DFT results

| Crystal | Symmetry | Theory | Plasma frequency ωp [eV] | RMS Fermi velocity [×10⁵ m/s] | ρ0λ product [×10⁻¹⁶ Ω m²] | Lowest plasma frequency ωp [eV] | Highest plasma frequency ωp in any direction [eV] | ρλ along the most favorable axis [×10⁻¹⁶ Ω m²] |
|---|---|---|---|---|---|---|---|---|
| MgZr2S4 | P2/m | r2SCAN | 3.57 | 5.24 | 21.4 | 1.19 | 4.73 | 12.7 |
| rhombohedral Y3TiAl8 | R3m | r2SCAN | 2.52 | 3.45 | 27.8 | 1.91 | 2.77 | 23.4 |
| tetragonal Sr2Au3Al4Sb | P-4m2 | r2SCAN | 4.22 | 6.14 | 18.2 | 2.47 | 4.86 | 13.9 |
| Hf6CoCu | I4/mmm | r2SCAN | 2.62 | 2.82 | 22.0 | 2.01 | 2.87 | 17.8 |
| hexagonal LaPd6Ge4 | P-6m2 | r2SCAN | 3.40 | 3.84 | 18.5 | 3.15 | 3.86 | 13.6 |
| orthorhombic V2CrSi | Ama2 | r2SCAN | 1.97 | 2.11 | 28.2 | 1.92 | 2.03 | 26.5 |
| Sr3Mg2Au4 | C2/m | r2SCAN | 3.95 | 5.58 | 19.1 | 3.39 | 4.36 | 16.4 |
| orthorhombic MoFe5Pt6 | Immm | r2SCAN | 4.13 | 4.12 | 12.9 | 3.69 | 4.54 | 10.2 |
| monoclinic Zr3AsTe3 | P21/m | r2SCAN+rVV10 | 2.71 | 3.97 | 28.8 | 1.26 | 3.48 | 19.4 |
| tetragonal MnIr2Pt | P4/mmm | r2SCAN | 4.80 | 4.30 | 10.3 | 4.75 | 4.91 | 9.91 |
| orthorhombic MnAl | Pmma | r2SCAN | 2.85 | 3.11 | 20.9 | 2.69 | 2.95 | 19.5 |
| orthorhombic Bi3RhO7 | C2221 | r2SCAN | 1.90 | 1.97 | 30.0 | 1.55 | 2.09 | 26.7 |